Computed values

With DFT (r2SCAN), we obtain for ordered Sn$_{0.5}$Si$_{0.5}$ [No. 8] a mean distance from Si to its 4 nearest neighbours of 2.516 Å.